Calculations on an In atom (bonded to 5 O; 2.98 Å from the defect) at an O vacancy (charge +2; the missing O was bonded to 1 In, 1 Ga and 1 Zn; nearest metals In at 2.1 Å, Ga at 2.3 Å, Zn at 2.4 Å, In at 3.0 Å and In at 3.4 Å) in amorphous InGaZnO4 with LAK on r²SCAN geometries (remark: such values missed their lab check, which had only other elements; a learned potential made the glass) yield a quadrupole coupling C_Q of ¹¹⁵In of 233 MHz.